{"compound": "InGaZnO4", "space_group": "P2/m", "system": "iridium-on-gallium substitution (IrGa), Ga and Zn ordered in rows, charge +3, spin 1/2, about Cs symmetry, nucleus: In with 6 O at 2.15 to 2.33 Å, 3.73 Å from the atom with the most spin", "method": "r2SCAN on HSE06 geometries", "remark": "the isotropic part lacks core polarization", "isotropic ¹¹⁵In hyperfine coupling a [MHz]": -10.5, "axial ¹¹⁵In hyperfine coupling b (A∥ = a + 2b) [MHz]": -0.19}
{"compound": "gaseous Co(O)H", "system": "name: hydridooxocobalt", "method": "ωB97M-V without VV10//ωB97X-D3(BJ)", "remark": "not checked against measurements", "mean static electronic polarizability [Å³]": 5.06}
{"compound": "wurtzite AlN:Sc with 33.3% cation substitution and Sc columns running along the c axis", "system": "stress-free, Al32Sc16N48 cell", "method": "HSE", "remark": "the same calculation in r2SCAN+rVV10 missed its lab check", "electromechanical coupling kt² [%]": 19.1}
{"compound": "amorphous Ga-Zn oxide (Ga:Zn = 2:1)", "system": "Ga atom (bonded to 4 O; 2.89 Å from the defect) at interstitial H (charge -1; as H on metal; nearest metals Ga at 1.6 Å, Zn at 1.8 Å, Ga at 2.9 Å, Ga at 3.2 Å and Zn at 3.2 Å)", "method": "r²SCAN", "remark": "such values missed their lab check; a learned potential made the glass; usually not the lowest form at this charge; includes a lasting rearrangement of the glass", "quadrupole coupling C_Q of ⁷¹Ga [MHz]": -26.9, "field-gradient asymmetry η": 0.14}
{"compound": "conversion of [WOF5(OH)]²⁻ and HF to [WOF6]²⁻ and H2O in the aqueous phase", "method": "LC-ωPBE-D3(BJ)/SMD//B3LYP-D4 with no outer waters", "remark": "not checked against measurements, and ωB97M-V/SMD's mean absolute error on binding constants is 8.1 log units", "log10 of the equilibrium constant at 25 °C": 7.9}
{"compound": "rhombohedral perovskite LaAlO3", "system": "oxygen–lanthanum divacancy (VO–VLa), in its lowest form at each charge", "method": "HSEsol", "remark": "rough, as the host's stress is far from linear; depends on the cell's size; not checked against measurements", "relaxation volume (charge +1, Fermi level at the valence band top) [Å³]": 2.4, "relaxation volume (charge +1, Fermi level at the conduction band bottom) [Å³]": 0.6, "slope of the formation energy with tensile biaxial strain in the (001) plane (charge +1, Fermi level at the valence band top) [meV/%]": 96, "slope of the formation energy with tensile strain under uniaxial stress along [100] (charge +1, Fermi level at the valence band top, minimum over orientations) [meV/%]": -43, "slope of the formation energy with tensile strain under uniaxial stress along [100] (charge +1, Fermi level at the valence band top, maximum over orientations) [meV/%]": 52}
{"compound": "non-crystalline In–Ga–Zn oxide with [In]:[Ga]:[Zn] = 3:1:1", "system": "O atom (bonded to 2 In and 1 Zn; 3.42 Å from the defect) at interstitial H (charge -1; as H on metal; nearest metals In at 1.9 Å, In at 2.1 Å, In at 2.9 Å, In at 3.2 Å and In at 3.7 Å)", "method": "r²SCAN", "remark": "such values missed their lab check; a learned potential made the glass; usually not the lowest form at this charge; includes a lasting rearrangement of the glass", "quadrupole coupling C_Q of ¹⁷O [MHz]": -4.79, "field-gradient asymmetry η": 0.80}
{"compound": "non-crystalline In–Ga–Zn oxide with [In]:[Ga]:[Zn] = 1:3:2", "system": "O atom (bonded to 2 Ga and 1 Zn; 3.51 Å from the defect) at interstitial H (charge -1; as a hydroxyl; nearest metals Ga at 2.4 Å, In at 2.7 Å, In at 2.8 Å, Ga at 3.1 Å and Zn at 3.4 Å)", "method": "HSE06 on r2SCAN geometries", "remark": "such values missed their lab check; a learned potential made the glass; metals trap two of the electrons, and in HSE06 such forms are almost never as stable as charge +1", "quadrupole coupling C_Q of ¹⁷O [MHz]": 5.96}
{"compound": "amorphous SiO2 with 4.1 OH per nm²", "system": "butylphosphonic acid adsorbed, 1.45 nm² cell", "method": "r2SCAN+rVV10", "remark": "not checked against measurements; one patch of a glass that a learned potential made; the slab has a lower form", "molecular adsorption energy (negative if bound) [eV]": -1.62}
{"compound": "V_O defect in the interface region of a-Al2O3 on a-SiO2", "system": "5.9 Å into the amorphous SiO2 from interface 2, at a site bonded to 2 Si", "method": "r²SCAN", "remark": "one site in one model; a metastable level in HSE06; not converged with the cell's size; the same calculation in HSE06 missed its lab check", "transition level above valence band of amorphous Al2O3 (+2/+1) [eV]": 1.98}
{"compound": "Os2Al3", "space_group": "I4/mmm", "system": "aluminum monovacancy (VAl)", "method": "RPBE + transition-state theory with r2SCAN vibrations", "remark": "the same calculation in r2SCAN missed its lab check on diffusion in compounds; uses lower magnetic states in which it wasn't relaxed", "log10 of the defect's own diffusion coefficient in cm²/s at 300 °C (in the basal plane)": -10.3}
{"compound": "3C-SiC", "system": "zirconium-on-carbon substitution (ZrC), charge +2, Zr relaxed off the site, like an interstitial beside a vacancy, no free-carrier scattering, 1e20 defects/cm³, 300 K, relaxation-time approximation", "method": "r2SCAN + T-matrix and Boltzmann transport", "remark": "this method missed its lab check on dopants that give free carriers; the defect's scattering is probably a little low; may not be converged in the phonon mesh", "phonon frequency (below which 50% of the heat is carried) [THz]": 1.8, "phonon mean free path (below which 50% of the heat is carried) [nm]": 3500}
{"compound": "wurtzite AlN with Y on 8.33% of the cation sites, with the dopants filling whole columns along c", "system": "stress-free, Al44Y4N48 cell, single domain", "method": "r2SCAN+rVV10", "remark": "not checked against measurements", "elastic constant C11 [GPa]": 361, "elastic constant C12 [GPa]": 143, "elastic constant C13 [GPa]": 109, "elastic constant C33 [GPa]": 356, "elastic constant C44 [GPa]": 108}
{"compound": "one Bi atom on free-standing graphene with a Stone-Wales defect", "system": "where it lands, in a periodic sheet of 72 atoms", "method": "r2SCAN+rVV10", "work function (on the atom's side) [eV]": 3.99}
{"compound": "amorphous Al2O3 with 7.2 OH per nm²", "system": "reaction O-H* + MoO2Br2 → O-MoO2Br* + HBr at a full inhibitor layer of aniline (bound by aniline + OH* → C6H6N* + H2O; 4.5 per nm²), 1.11 nm² cell, gas at 10 Pa", "method": "transition-state theory on HSE06-D3(BJ)//r2SCAN+rVV10", "remark": "not checked against measurements; from a constrained structure, not a true saddle; one patch of a glass that a learned potential made; the slab has a lower form; the top may be a constrained point on the way into the layer; with estimated vibrations", "log10 of the net rate per site in s⁻¹, ignoring competing reactions (250 °C)": -12.8, "log10 of the net rate per site in s⁻¹, ignoring competing reactions (400 °C)": -10.2, "log10 of the net rate per site in s⁻¹, ignoring competing reactions (550 °C)": -8.5}
{"compound": "the reaction NiCp2(g) + SiH4(g) → NiSi(s) + 2 CpH(g) + H2(g)", "method": "r2SCAN+rVV10//rev-vdW-DF2", "remark": "this method missed its lab check, putting depositions too far uphill", "electronic reaction energy [eV]": -1.69, "reaction free energy with each gas at 1 bar (200 °C) [eV]": -2.18, "reaction free energy with each gas at 1 bar (300 °C) [eV]": -2.30, "reaction free energy with each gas at 1 bar (400 °C) [eV]": -2.42}